Computed values

Calculations on RbBaGaBi2 [C2/m] with DFT-r2SCAN yield a density ρ of 5.89 g cm⁻³, a decomposition energy ΔEd (compound minus competing phases) of 7 meV per atom and an energy of cohesion of 2.70 eV/atom.